Calculated properties

ThPtSi3 (I4mm), spin-orbit: if heavy by Eliashberg theory (on r2SCAN's linear response, with PBEsol's spin-orbit correction) → isotropic Migdal–Eliashberg critical temperature 2.8 K, T_c (anisotropic Eliashberg, r2SCAN, any SOC correction included) 3.1 K, electron-phonon coupling constant 0.62, Allen-Dynes logarithmic average frequency ω_ln (r2SCAN, any SOC correction included) 15.6 meV, Sommerfeld coefficient γ (r2SCAN, SOC-corrected where applicable) 6.34 mJ/(mol K²), London magnetic penetration depth of the defect-free crystal (r2SCAN plus any SOC correction) 56 nm
Cu6GeAs (Fm-3m) by isotropic Eliashberg theory in r2SCAN → isotropic Migdal–Eliashberg critical temperature 0.3 K
CrSi2-type TaGe2, spin-orbit: if heavy by Eliashberg theory (on r2SCAN's linear response, with PBEsol's spin-orbit correction) → isotropic Migdal–Eliashberg critical temperature 2.4 K, T_c (anisotropic Eliashberg, r2SCAN, any SOC correction included) 2.6 K, electron-phonon coupling constant 0.58, Allen-Dynes logarithmic average frequency ω_ln (r2SCAN, any SOC correction included) 16.2 meV, Sommerfeld coefficient γ (r2SCAN, SOC-corrected where applicable) 4.45 mJ/(mol K²), London magnetic penetration depth of the defect-free crystal (r2SCAN plus any SOC correction) 65 nm [expt.: superconducting temperature = 1.93 K (C40, bulk specimen)]
Ta5C4 (I4/m), spin-orbit: if heavy by Eliashberg theory (on r2SCAN's linear response, with PBEsol's spin-orbit correction) → isotropic Migdal–Eliashberg critical temperature 2.5 K, T_c (anisotropic Eliashberg, r2SCAN, any SOC correction included) 3.0 K, electron-phonon coupling constant 0.54, Allen-Dynes logarithmic average frequency ω_ln (r2SCAN, any SOC correction included) 25.3 meV, Sommerfeld coefficient γ (r2SCAN, SOC-corrected where applicable) 9.83 mJ/(mol K²), London magnetic penetration depth of the defect-free crystal (r2SCAN plus any SOC correction) 65 nm
cubic ReO3 by isotropic Eliashberg theory in PBEsol → isotropic Migdal–Eliashberg critical temperature 0.0 K
TiAl3 (I4/mmm) by isotropic Eliashberg theory in r2SCAN → isotropic Migdal–Eliashberg critical temperature 0.0 K
Ti4SiC3 (P63/mmc) by isotropic Eliashberg theory in PBEsol → isotropic Migdal–Eliashberg critical temperature 0.4 K
Ti3NbN4 (P63/mmc) by isotropic Eliashberg theory in r2SCAN → isotropic Migdal–Eliashberg critical temperature 17.0 K